First-principles data

formula, space group, case, theory, remark, result
"V_O defect in amorphous In-Zn oxide, In/Zn = 1/5", -, mean of the samples, HISS + transition-state theory with r²SCAN prefactors, a learned potential made the glass; not checked against measurements, log₁₀(D / cm² s⁻¹) in charge state +2 at 100 °C -20.8; log₁₀(D / cm² s⁻¹) in charge state +2 at 200 °C -16.6; log₁₀(D / cm² s⁻¹) in charge state +2 at 300 °C -13.8; log₁₀(D / cm² s⁻¹) in charge state +2 at 400 °C -11.9
reaction CHCHCHCHCH* + O* → CHCHCHCHC* + OH* on the Ru(0001) surface, -, -, harmonic transition-state theory on r²SCAN+rVV10//rev-vdW-DF2, the same calculation in rev-vdW-DF2 missed its lab check on barriers, "log10 of the forward rate constant in site⁻¹ s⁻¹ at 200 °C and unit coverages -1.9; log10 of the forward rate constant in site⁻¹ s⁻¹ at 300 °C and unit coverages 0.8; log10 of the forward rate constant in site⁻¹ s⁻¹ at 400 °C and unit coverages 2.7; common logarithm of the rate constant of the back reaction in s⁻¹ per site, at 300 °C and unit coverages 3.0"
"bare Ge(111), with adatoms and rest atoms (2×2)", -, "recoil ejection of Ge from the surface, kick along the outward normal to the Ge atom, which has 3 Ge-Ge bonds to the surface and lies 0.73 Å below the highest atom, 1.66 nm² cell at 0 K, one trajectory after a recoil of 6.187 eV", r²SCAN molecular dynamics, -, force pulling the Ge atom back toward the surface at 14.36 fs 2.90 eV/Å; force pulling the Ge atom back toward the surface at 27.13 fs 3.53 eV/Å; force pulling the Ge atom back toward the surface at 46.28 fs 2.47 eV/Å; force pulling the Ge atom back toward the surface at 72.24 fs 1.32 eV/Å; force pulling the Ge atom back toward the surface at 106.53 fs 0.60 eV/Å; force pulling the Ge atom back toward the surface at 142.53 fs 0.29 eV/Å
β-silicon nitride, "P6_3/m, hexagonal", "Hf–B defect pair (Hf_{Si}–B_{Si}), charge -1, C1 but nearly Cs symmetry, local vibrational mode: the 2nd highest of 3, in a phonon gap", DFT-r2SCAN, -, fractional contribution to the kinetic energy of the mode from one nitrogen atom located 1.78 Å from the defect boron 0.04; polar angle θ of the displacement relative to c (defect B) 81 deg
interstitial O in a stack of monoclinic HfO2(001) sandwiched between TiN(111) electrodes, -, "defect in the m-HfO2 layer, 7.2 Å away from the electrode's terminating plane at interface 1, at a density of 6.3 × 10¹³ cm⁻²", DFT-HSE06, one site in one model; the defect moves or rebonds away from this site; includes a wider rearrangement of the stack; far spins add noise; only one void was searched; not checked against measurements, "E_f(EF,electrode) relative to molecular O2 -4.74 eV"
rutile tin dioxide, -, "Ti atom occupying a Sn lattice site (Ti_{Sn}), q = +1, S = 1/2, approximately C_2v symmetry", DFT-HSE06, -, integrated spin density summed over all O sites 1.04 electrons; integrated spin density summed over all Sn sites -0.02 electrons; integrated spin density summed over all Ti sites -0.02 electrons
"methylated amorphous SiO2 (a model of SiOCH), with 2.8 Si-CH3 and 1.4 OH per nm²", -, "tricarbonyl(trimethylenemethane)ruthenium adsorbed on a full inhibitor layer of butyltrihydroxysilane (bound by Si(nBu)(OH)3 → SiC4H11O3* + H*; 2.8 per nm²), less one molecule per cell,, 1.45 nm² cell, gas at 10 Pa", transition-state theory on optB88-vdW//r²SCAN+rVV10, not checked against measurements; one patch of a glass that a learned potential made; the slab may have a lower form; with estimated vibrations, "log₁₀ of the equilibrium fractional surface coverage of the undissociated molecule at 250 °C, reactions excluded -4.9"
gas-phase dissociative electron attachment e⁻ + SiMe2Br2 → SiMeBr2⁻ + CH3, -, -, PBE0-D3(BJ)//ωB97X-D3(BJ), not checked against measurements, 0 K thermochemical limit for the reaction 1.49 eV